{"formula": "palmierite-type Sr3V2O8", "case": "Al replacing vanadium, 25% Al", "xc": "vdW-DF-cx", "net spin moment of the cell [μB]": 2}
{"formula": "tetragonal U2Co2Sn(100) surface", "sg": "P4/mbm, tetragonal", "case": "3.6 Å film", "xc": "optPBE-vdW", "work function [eV]": 3.06}